Simulation summary

Task: estimate the HSE06@PBE result for Bi6Te5Se [P3m1] (remark: doubtful: the gap is so narrow that the bands may be crossed or inverted).
Answer: computed band gap 0.13 eV

Task: estimate the PBEsol result for ScAl4BN6 [P3m1] (at 3 GPa).
Answer: volume 10.2 Å³/atom

Q: What does SevenNet-l3i5 (machine-learned potential) give for MoReS6 [P4/m] (external pressure of 2 GPa)?
A: The volume is 20.8 Å³/atom.

Task: estimate the CHGNet 0.3.0 (machine-learned potential) result for TaIrO4 [Cmmm] (remark: without LO-TO splitting).
Answer: highest zone-center phonon 613 cm-1